Simulation summary

crystal, symmetry, theory, result
RbLiNbF6 (rubidium lithium niobium fluoride), #163, DFT-r2SCAN, Li NQCC (absolute value) 0.013 MHz; highest-frequency Li NQR line 0.007 MHz; principal component of the electric field gradient at the niobium site -14.3 ×10²¹ V/m²; (V_xx − V_yy)/V_zz at the Nb site 0.00; Nb NQCC (absolute value) 111 MHz; highest-frequency Nb NQR line 18.5 MHz
RbLiBeTe2, I-4m2, r2SCAN+rVV10, Li NQCC (absolute value) 0.031 MHz; highest-frequency Li NQR line 0.015 MHz; principal component of the electric field gradient at the beryllium site 0.07 ×10²¹ V/m²; (V_xx − V_yy)/V_zz at the Be site 0.00; Be NQCC (absolute value) 0.090 MHz; highest-frequency Be NQR line 0.045 MHz
C7H5CuN4S, P21/c, r2SCAN+rVV10, S NQCC (absolute value) 36.9 MHz; highest-frequency S NQR line 19.4 MHz
ScPd6As (scandium palladium arsenide), #123, DFT-r2SCAN, As NQCC (absolute value) 11.5 MHz; highest-frequency As NQR line 5.76 MHz
intermetallic ZrNiIn5, #123, DFT-r2SCAN, Ni NQCC (absolute value) 1.64 MHz; highest-frequency Ni NQR line 0.820 MHz
VTe4I, P-1, r2SCAN+rVV10, I NQCC (absolute value) 457 MHz; highest-frequency I NQR line 134 MHz
Na2S2O8, P-1, DFT-r2SCAN, S NQCC (absolute value) 12.1 MHz; highest-frequency S NQR line 6.06 MHz
La4Cu2N (lanthanum copper nitride), #12, DFT-r2SCAN, N NQCC (absolute value) 0.177 MHz; highest-frequency N NQR line 0.145 MHz
Ca2H2(CN2), #164, DFT-r2SCAN, H NQCC (absolute value) 0.0005 MHz; highest-frequency H NQR line 0.0004 MHz
intermetallic VCrMn2, #123, DFT-r2SCAN, Cr NQCC (absolute value) 6.57 MHz; highest-frequency Cr NQR line 3.29 MHz; principal component of the electric field gradient at the manganese site -0.71 ×10²¹ V/m²; (V_xx − V_yy)/V_zz at the Mn site 0.91; Mn NQCC (absolute value) 5.66 MHz; highest-frequency Mn NQR line 1.52 MHz
La2RuAgN (lanthanum ruthenium silver nitride), #123, DFT-r2SCAN, N NQCC (absolute value) 1.55 MHz; highest-frequency N NQR line 1.16 MHz
Sr2Zn4Sn3Ge, P-4m2, DFT-r2SCAN, Ge NQCC (absolute value) 60.1 MHz; highest-frequency Ge NQR line 10.0 MHz
Cs3MoReO8 (cesium molybdenum rhenium oxide), #160, DFT-r2SCAN, Re NQCC (absolute value) 32.3 MHz; highest-frequency Re NQR line 9.70 MHz
intermetallic ZrPt2Zn3, #191, DFT-r2SCAN, Zn NQCC (absolute value) 21.8 MHz; highest-frequency Zn NQR line 6.01 MHz
GdNiCuSi2 (gadolinium nickel copper silicide), #119, DFT-r2SCAN, Ni NQCC (absolute value) 1.14 MHz; highest-frequency Ni NQR line 0.571 MHz; principal component of the electric field gradient at the copper site 0.07 ×10²¹ V/m²; (V_xx − V_yy)/V_zz at the Cu site 0.00; Cu NQCC (absolute value) 0.373 MHz; highest-frequency Cu NQR line 0.186 MHz
TaGaAl, Cmcm, DFT-r2SCAN, Ga NQCC (absolute value) 34.7 MHz; highest-frequency Ga NQR line 18.0 MHz; principal component of the electric field gradient at the aluminum site 0.23 ×10²¹ V/m²; (V_xx − V_yy)/V_zz at the Al site 0.63; Al NQCC (absolute value) 0.823 MHz; highest-frequency Al NQR line 0.232 MHz
Ba3LaYS6, R-3c, r2SCAN+rVV10, S NQCC (absolute value) 2.26 MHz; highest-frequency S NQR line 1.22 MHz
HfNiP (hafnium nickel phosphide), #62, DFT-r2SCAN, Ni NQCC (absolute value) 7.87 MHz; highest-frequency Ni NQR line 3.94 MHz; principal component of the electric field gradient at the phosphorus site 4.02 ×10²¹ V/m²; (V_xx − V_yy)/V_zz at the P site 0.18
Au8Zn2Ge, Cm, DFT-r2SCAN, Ge NQCC (absolute value) 12.3 MHz; highest-frequency Ge NQR line 2.03 MHz
intermetallic ScNi2Zn4, #139, DFT-r2SCAN, Ni NQCC (absolute value) 14.7 MHz; highest-frequency Ni NQR line 7.33 MHz; principal component of the electric field gradient at the zinc site -4.07 ×10²¹ V/m²; (V_xx − V_yy)/V_zz at the Zn site 0.56; Zn NQCC (absolute value) 12.0 MHz; highest-frequency Zn NQR line 3.42 MHz
intermetallic Sc2Pd3Ga2, #12, DFT-r2SCAN, Ga NQCC (absolute value) 20.8 MHz; highest-frequency Ga NQR line 10.9 MHz
BaCaBe2B2O6F2, #165, DFT-r2SCAN, O NQCC (absolute value) 3.88 MHz; highest-frequency O NQR line 1.06 MHz; principal component of the electric field gradient at the fluorine site 4.66 ×10²¹ V/m²; (V_xx − V_yy)/V_zz at the F site 0.00
BaMgGa4, P6/mmm, DFT-r2SCAN, Mg NQCC (absolute value) 0.782 MHz; highest-frequency Mg NQR line 0.235 MHz; principal component of the electric field gradient at the gallium site 3.28 ×10²¹ V/m²; (V_xx − V_yy)/V_zz at the Ga site 0.00; Ga NQCC (absolute value) 13.6 MHz; highest-frequency Ga NQR line 6.78 MHz
Sr2CaAlO4F, Fmmm, DFT-r2SCAN, Al NQCC (absolute value) 5.93 MHz; highest-frequency Al NQR line 1.75 MHz; principal component of the electric field gradient at the fluorine site -1.47 ×10²¹ V/m²; (V_xx − V_yy)/V_zz at the F site 0.37
NaGaTe2 (sodium gallium telluride), #140, r2SCAN+rVV10, Ga NQCC (absolute value) 3.44 MHz; highest-frequency Ga NQR line 1.72 MHz; principal component of the electric field gradient at the tellurium site -35.0 ×10²¹ V/m²; (V_xx − V_yy)/V_zz at the Te site 0.48
intermetallic CuGa, #62, DFT-r2SCAN, Ga NQCC (absolute value) 23.3 MHz; highest-frequency Ga NQR line 11.8 MHz
Ag6SbAsS6, R3, DFT-r2SCAN, As NQCC (absolute value) 130 MHz; highest-frequency As NQR line 64.8 MHz
C12H8Cl2CoN4, #43, r2SCAN+rVV10, Cl NQCC (absolute value) 14.1 MHz; highest-frequency Cl NQR line 7.21 MHz
NaCa2LaSe4 (sodium calcium lanthanum selenide), #10, r2SCAN+rVV10, La NQCC (absolute value) 28.1 MHz; highest-frequency La NQR line 6.03 MHz
MnCuSeS, #160, DFT-r2SCAN, Mn NQCC (absolute value) 12.4 MHz; highest-frequency Mn NQR line 3.71 MHz; principal component of the electric field gradient at the selenium site -6.61 ×10²¹ V/m²; (V_xx − V_yy)/V_zz at the Se site 0.11; principal component of the electric field gradient at the sulfur site 2.35 ×10²¹ V/m²; (V_xx − V_yy)/V_zz at the S site 0.34
intermetallic Ba2PdAu, #123, DFT-r2SCAN, Pd NQCC (absolute value) 6.36 MHz; highest-frequency Pd NQR line 1.91 MHz
ScMgZn10, Pmmm, DFT-r2SCAN, Mg NQCC (absolute value) 5.04 MHz; highest-frequency Mg NQR line 1.51 MHz